Calculated properties

According to HSE06 hybrid DFT, a neutral vanadium antisite on the Zr site in Pt1 V3 Zr2 (No. 194) (36-atom supercell) has a density of states within about 0.4 eV of the Fermi level of 0.614 states/eV per atom.
According to DFT (PBEsol), a neutral Ta vacancy in ScTaAl4 (F-43m) (24-atom cell) (remark: doubtful) has a density of states within about 0.4 eV of the Fermi level of 0.298 states/eV per atom.
At the DFT (PBEsol) level, HfTiCo2Cu2Al2 (P-4m2) shows a density of states within about 0.4 eV of the Fermi level of 0.709 states/eV per atom.
According to DFT (PBEsol), a neutral Ba monovacancy (9-fold site) in Ba4 O10 Sc3 (No. 139) (34-atom supercell) has a density of states within about 0.4 eV of the Fermi level of 1.070 states/eV per atom.
At the r2SCAN meta-GGA level, Bi substituting for Mn in L10 MnPd (P4/mmm) (1 in 16) shows a density of states within about 0.4 eV of the Fermi level of 0.333 states/eV per atom, a spin polarisation near the Fermi level of 2.98 %, a net spin moment of the cell of 4.085 μB and a largest spin moment on one atom of 4.285 μB.
According to DFT (PBEsol), a Sn-on-Bi substitution in Bi1 Lu3 O3 (No. 12) (on 1 of 4 sublattice sites) has a density of states within about 0.4 eV of the Fermi level of 0.081 states/eV per atom.
At the HSEsol level, Co2 Ru1 W1 (No. 123) shows a density of states within about 0.4 eV of the Fermi level of 0.312 states/eV per atom.
At the r2SCAN meta-GGA level, Ir1 Mg1 P1 (No. 14) shows a density of states within about 0.4 eV of the Fermi level of 0.199 states/eV per atom.
At the optB88-vdW level, Nb1 Si6 Ti5 (No. 71) shows a density of states within about 0.4 eV of the Fermi level of 0.601 states/eV per atom.
At the DFT (PBEsol) level, Co2NiPt7Cu6 (P1) shows a density of states within about 0.4 eV of the Fermi level of 0.960 states/eV per atom, a spin polarisation near the Fermi level of -31.91 %, a largest spin moment on one atom of 1.777 μB and an energy of mixing from CoNi4Cu3 and CoPt4Cu3 in the Cm structure of -7.244 meV/atom.
At the HSEsol level, Si3 Y1 (No. 139) shows a density of states within about 0.4 eV of the Fermi level of 0.297 states/eV per atom.
At the r2SCAN meta-GGA level, a neutral S monovacancy (next to 1 Pt and 2 Sn) in Pt1 S8 Sn2 Ti1 (No. 10) (24-atom supercell) shows a density of states within about 0.4 eV of the Fermi level of 0.183 states/eV per atom.
At the DFT (PBEsol) level, a neutral Cr-on-Pd antisite (next to 4 Cr and 8 Pd) in VCrPd6 (P4/mmm) (32-atom cell) shows a density of states within about 0.4 eV of the Fermi level of 1.011 states/eV per atom, a spin polarisation near the Fermi level of 62.60 %, a net spin moment of the cell of 20.17 μB and a largest spin moment on one atom of 3.088 μB.
According to HSE06 hybrid DFT, Zr4Ni7PdSb4 (P-6m2) (close pair) has a density of states within about 0.4 eV of the Fermi level of 0.440 states/eV per atom.
According to DFT-LDA, Cu3Au-type TaIr3 has a density of states within about 0.4 eV of the Fermi level of 0.437 states/eV per atom.
At the DFT (PBEsol) level, a neutral Ag self-interstitial in Ag3 Au12 Cu1 (No. 123) (32-atom supercell) shows a density of states within about 0.4 eV of the Fermi level of 0.269 states/eV per atom.